Computed values

SiSTe [P21/c] was studied in rev-vdW-DF2, where its mean atomic volume equals 29 Å3/atom.
Within SevenNet-l3i5 (machine-learned potential), a neutral H interstitial in CaCu6O8 [Fm-3m] (30-atom cell, from the pure elements) is found to have a formation enthalpy of -0.7 eV.
Within r2SCAN+rVV10, a Cu substitutional on Ni in wolframite-type nickel molybdate (substitution level 1/4) (remark: not the ground state) is found to have a net spin magnetic moment per cell of 7 μ_B and a maximum site-projected spin moment of 1.643 μ_B.
A nanosheet of rhombohedral Ta2Cr2O11 [R-3m] (2 layers thick) was studied in r2SCAN+rVV10, where its average electron effective mass equals 0.81 m₀.
ICl [Cmcm] was studied in PBEsol+SOC, where its theoretical largest gap near EF equals 1.375 eV and its theoretical energy gap between occupied and unoccupied states equals 1.375 eV.
Within DFT (PBEsol), the (11-20) surface of W2MoCrN4 [P-6m2] (5.6 Å film) is found to have a density of states within about 0.2 eV of the Fermi energy of 0.582 states/eV per atom.
the orthorhombic KPdH(100) surface [Cmcm] (10.9 Å thick) was studied in DFT (LDA), where its valence band maximum below the vacuum level equals 3.4 eV.
Measurements on undoped GeBi2Te4 (R-3m) find a band gap of 0.18 eV. A Ca substitutional on Bi in rhombohedral GeBi2Te4 [R-3m] (x_Ca = 12.5%) was studied in mBEEF, where its theoretical largest gap near EF equals 0.834 eV and its theoretical energy gap between occupied and unoccupied states equals 0.000 eV.
Ag7Cu3 [P4/mmm] was studied in PET-MAD-S 1.6 (machine-learned potential), where its compression modulus equals 95 GPa.
A W substitutional on vanadium in hexagonal vanadium diboride (substitution level 1/8) was studied in HSE12s, where its density of states within about 0.4 eV of the Fermi energy equals 0.269 states/eV per atom.
Within TASK, the orthorhombic NaAgN2O4(100) surface [Fdd2] (9.6 Å thick) is found to have a theoretical band gap of 2.5 eV.
The (11-20) surface of LiSrP [P-6m2] (8.5 Å film) was studied in TASK, where its EA equals 0.7 eV.
the trigonal Na2CdSTe(11-20) surface [P3m1] (4.6 Å thick) was studied in DFT (r2SCAN), where its valence band maximum below the vacuum level equals 4.6 eV.
Within DFT (r2SCAN), a Pb substitutional on Ag in monoclinic Pd5Ag2 [C2/c] (x_Pb = 25%) is found to have an a-axis length of 12.65 Å, a lattice constant b of 4.824 Å, a c-axis length of 7.344 Å, an avg. dopant–NN distance (12 neighbors) of 2.854 Å and a relative change in volume per atom of 2.440 %.
Within rVV10, monoclinic SnGeS3 [P2_1/c] is found to have an average electron effective mass of 0.76 m₀.
cubic Pt4Se3S [Pm-3m] was studied in DFT (PBEsol), where its speed of sound (shear waves, polycrystal) equals 1.636 km s⁻¹ and its ΘD (elastic) equals 213.7 K.
Within DFT (r2SCAN), a neutral interstitial H atom in trigonal CsCdVCl6 [P312] (27-atom supercell, referenced to the pure elements) (remark: doubtful: the cells may be in different spin or electronic states, so their differences needn't come from the stated change) is found to have a formation enthalpy of 0.2 eV.
As measured, Ca3N2 (α, anti-bixbyite, Ia-3) has a band gap of 1.55 eV. Ca3N2 [R-3c] was studied in TASK, where its theoretical band gap equals 2.2 eV.
the monoclinic Sc6GeS5(010) surface [C2/m] (16.5 Å thick) was studied in DFT (PBEsol), where its E_vac − EF equals 3.0 eV.
A (101) film of Sr3Co2O4Cl2 (about 8 Å thick, with Fe for the outermost Co) was studied in hybrid DFT (HSE06), where its maximum site-projected spin moment equals 3.399 μ_B.
Within PET-MAD-S 1.6 (machine-learned potential), tetragonal LaPd6Te2 [I4mm] is found to have a formation enthalpy of -0.6 eV atom⁻¹.
Within DFT (r2SCAN), a P substitutional on S in orthorhombic YAsS [Pnma] (substitution level 1/16) is found to have an a-axis length of 17.03 Å, a lattice constant b of 3.815 Å, a c-axis length of 3.854 Å, an avg. dopant–NN distance (5 neighbors) of 2.840 Å and a relative change in volume per atom of 0.302 %.
triclinic In5SnSb3Te [P1] was studied in PET-OMat-S (machine-learned potential), where its formation enthalpy equals -0.1 eV atom⁻¹.
Within M05, a Te substitutional on W (site 1 of 2) in rhombohedral tristrontium tungstate [R-3] (substitution level 1/4) is found to have a theoretical largest gap near EF of 5.856 eV and a theoretical energy gap between occupied and unoccupied states of 5.856 eV.